Calculated properties

compound & symmetry & system & method & film's refractive index n at 248 nm & film's extinction coefficient k at 248 nm \\
\hline
Bi3Rh3O11 & Pn-3 & gap: HSE06, wavelength: 248, period: 100, width: 30, height: 150 & r2SCAN, with independent particles & 2.86 & 1.52 \\
As1 Br2 Hf4 N4 & R-3m & gap: HSE06, wavelength: 248, period: 100, width: 27, height: 150 & r2SCAN+D4, with independent particles & 2.88 & 1.52 \\
B4 Co3 Ru1 & Pm & gap: HSE06, wavelength: 248, period: 100, width: 30, height: 150 & r2SCAN, with independent particles & 2.52 & 2.16 \\
Nb1 O10 V3 & Pc & gap: HSE06, wavelength: 248, period: 100, width: 27, height: 150 & r2SCAN+U with the gap of HSE06, with independent particles & 2.82 & 1.56 \\
La3 N5 Ru1 & P4/ncc & gap: HSE06, wavelength: 248, period: 100, width: 30, height: 150 & r2SCAN+rVV10, with independent particles & 2.55 & 1.57 \\
Bi4 O8 Te1 W1 & Pnc2 & gap: own, wavelength: 248, period: 100, width: 30, height: 150 & r2SCAN, with independent particles & 2.60 & 1.83 \\
Al3Te5 & P21 & gap: own, wavelength: 248, period: 100, width: 30, height: 150 & r2SCAN, with independent particles & 2.49 & 2.17 \\
In2 O12 Ti5 & C2/m & gap: HSE06, wavelength: 248, period: 100, width: 30, height: 150 & r2SCAN with the gap of HSE06, with independent particles & 2.84 & 1.22 \\
O2 Sb1 Tl1 & Pbcm & gap: G0W0, wavelength: 248, period: 100, width: 30, height: 150 & r2SCAN with the gap of G0W0 from r2SCAN, with independent particles & 3.19 & 0.86 \\
Ba1 Bi3 I1 O4 Se1 & Pm & gap: HSE06, wavelength: 248, period: 100, width: 30, height: 200 & r2SCAN with the gap of HSE06, with independent particles & 2.83 & 1.56 \\
La3 Li1 Se4 & I4/mmm & gap: HSE06, wavelength: 248, period: 100, width: 30, height: 150 & r2SCAN, with independent particles & 2.75 & 1.44 \\
Cd2 Li14 Mg4 Si7 Te28 Zn1 & I-4 & gap: HSE06, wavelength: 248, period: 100, width: 30, height: 180 & r2SCAN with the gap of HSE06, with independent particles & 2.78 & 1.60 \\
molybdic anhydride & R-3c & gap: G0W0, wavelength: 248, period: 100, width: 30, height: 150 & r2SCAN with the gap of G0W0 from r2SCAN, with independent particles & 1.53 & 2.27 \\
N6 Zn1 Zr4 & C2/m & gap: HSE06, wavelength: 248, period: 100, width: 30, height: 150 & PBEsol with the gap of HSE06, with independent particles & 3.07 & 1.71 \\
bismuth(III) chloride & R-3c & gap: G0W0, wavelength: 248, period: 100, width: 30, height: 150 & r2SCAN with the gap of G0W0 from r2SCAN, with independent particles & 2.89 & 0.71 \\
ordered ZnHf0.5Ti0.5N2 & Cc & gap: HSE06, wavelength: 248, period: 100, width: 30, height: 150 & PBEsol with the gap of HSE06, with independent particles & 3.10 & 1.84 \\